Calculations on cubic perovskite TiPbO3 (relaxed from Pmmm) with GW (G0W0 from PBE) yield a theoretical smallest direct gap of 2.829 eV.
Calculations on ordered Si0.5Sn0.5 (I-4m2) with PET-OMAD-S (machine-learned potential) yield a formation enthalpy of 0.27 eV/atom.
With PBEsol, we obtain for Pd2Pt (Cmcm) an E − E(I4/mmm ordering) of -5.571 meV per atom.
Calculations on Ru2Cu3AgS6 (C2/m) with AM05 (remark: doubtful: it includes the strain energy of another functional's geometry) yield a formation enthalpy of -0.04 eV/atom.
Calculations on SnTiS3Se (P3m1) (+2.4% (0001) biaxial strain) with LDA yield an average volume per atom of 20.8 Å³ per atom.
With WC, we obtain for Cu3NiPt (R3m) (+3% (0001) biaxial strain) a density of states N(E) averaged over approximately E_F ± 0.2 eV of 0.827 states/eV per atom, a spin polarisation near the Fermi level of -43.95 % and a largest atomic spin magnetic moment of 0.412 μ_B.
Calculations on rock-salt TiN with AM05 yield a density of states N(E) averaged over approximately E_F ± 0.2 eV of 0.398 states/eV per atom and a mean Fermi speed of 7.428 10⁵ m/s.
Calculations on BaSrCoNiO5 (Pmmm) (-4.5% biaxial strain in the (100) plane, other dimensions held) with SevenNet-l3i5 (machine-learned potential) yield an energy difference ΔE with respect to the unstrained lattice of 44.67 meV per atom and an average in-plane stress (σ_xx + σ_yy)/2 (tensile > 0) of -13.00 GPa.